First-principles data

r2SCAN+rVV10 run on PbTcBr6 (C2/m) finished: electron DOS mass m_de = 8.5 m_e, conduction-band effective DOS at 300 K = 6.2e+20 cm⁻³, splitting between the lowest CB and the next like-spin CB = 0.00 eV, hole eff. mass = 1.8 m_e, hole density-of-states effective mass = 5.5 m_e, valence band effective density of states N_v at 300 K = 3.2e+20 cm⁻³
r2SCAN run on orthorhombic CuO7SrV2 (No. 62) finished: Cu local moment = 0.68 μB
r2SCAN run on monoclinic IrRu5V4 (No. 12) finished: elastic tensor component C44 = 147 GPa, elastic tensor component C55 = 118 GPa, elastic tensor component C66 = 157 GPa, elastic tensor component C15 = 20.3 GPa, elastic tensor component C25 = 3.9 GPa, elastic tensor component C35 = -28.6 GPa
r2SCAN run on monoclinic BiO8TaTi2 (No. 12) finished: formation energy = -2.76 eV atom⁻¹
r2SCAN run on monoclinic In2Nb5Ti4 (No. 12) finished: compression modulus = 134 GPa
HSE06 run on K3Dy2TmO6 (C2/m) (remark: 4f levels left out) finished: calculated minimum direct energy gap = 5.67 eV
r2SCAN run on tetragonal Cu4FePd15 (No. 123) finished: magnetic moment = 0.00 μB/atom
r2SCAN+rVV10 run on cubic Br8CdK6 (No. 225) finished: ⟨V_Bader⟩(K) = 21.9 Å^3, ⟨V_Bader⟩(Cd) = 17.5 Å^3, ⟨V_Bader⟩(Br) = 43.5 Å^3
HSE06 run on monoclinic ClI2 (No. 5) finished: calculated minimum direct energy gap = 2.43 eV, calculated E_g (with SOC) = 2.04 eV, calculated minimum direct band gap with spin-orbit coupling = 2.23 eV
r2SCAN+U run on monoclinic CrLiO4P (No. 11) finished: formation energy = -2.41 eV atom⁻¹
r2SCAN+rVV10 run on monoclinic KPbSe4Ta (No. 11) finished: Ta-site V_zz = -7.24 ×10²¹ V/m², (V_xx − V_yy)/V_zz at the Ta site = 0.71, size of the Ta NMR quadrupolar coupling C_Q = 555 MHz, maximum tantalum nuclear quadrupole resonance (NQR) frequency = 113 MHz
r2SCAN+SOC run on trigonal AcCsO8Se2 (No. 147) finished: r2SCAN band gap with spin-orbit coupling = 4.74 eV
r2SCAN+U run on tetragonal CoF4Rb2 (No. 139) finished: size of the Co NMR quadrupolar coupling C_Q = 94.8 MHz, maximum cobalt nuclear quadrupole resonance (NQR) frequency = 20.0 MHz
r2SCAN run on trigonal Be2H8LaNa (No. 147) finished: atomic volume = 11.0 Å³/atom
r2SCAN run on Sr2CaRhO6 (P21/c) finished: average electron effective mass = 1.10 m_e
r2SCAN+U run on monoclinic KLaMnO6W (No. 4) finished: number of 3p electrons per potassium atom in filled states = 6.0, barycentre of the filled part of the K 3p band referenced to the valence band edge E_v = -12.74 eV, number of 5d electrons per lanthanum atom in filled states = 1.1, barycentre of the filled part of the La 5d band referenced to the valence band edge E_v = -3.69 eV, number of 4f electrons per lanthanum atom in filled states = 0.2, barycentre of the filled part of the La 4f band referenced to the valence band edge E_v = -2.66 eV
r2SCAN+rVV10 run on cubic Cl6EuK2Li (No. 225) finished: atomic volume = 27.1 Å³/atom
r2SCAN run on orthorhombic IrScZn (No. 63) finished: interband ε_2 at 3 eV = 14, interband ε_2 at 5 eV = 9.2
r2SCAN run on monoclinic MnN2Sr (No. 14) finished: maximum integrated spin magnetization within an atomic sphere = 1.90 μB, energy change from the most favourable altermagnetic order to the most favourable competing order = -185 meV per magnetic atom
r2SCAN+rVV10 run on trigonal ScSiTe3 (No. 162) finished: m_e* (∥ ab) = 0.46 m_e, effective electron mass in the c direction = 5.7 m_e
r2SCAN+rVV10 run on triclinic Bi7La2O14 (No. 1) finished: slope of E_g versus pressure = -13.2 meV/GPa, calculated band gap volume deformation potential = 0.52 eV, calculated slope of the minimum direct gap vs. ln(V/V_0) = 0.83 eV, incompressibility K = 39.6 GPa
r2SCAN run on orthorhombic FeZn2Zr3 (No. 65) finished: atomic volume = 17.9 Å³/atom
r2SCAN+rVV10 run on orthorhombic H6SSi2 (No. 60) finished: minimum silicon–hydrogen bond distance d_min = 1.48 Å, minimum silicon–sulfur bond distance d_min = 2.15 Å
r2SCAN run on orthorhombic AlIn2PdPt2Ti3 (No. 38) finished: logarithmic volume derivative of the magnetic moment = 0.29, incompressibility K = 147 GPa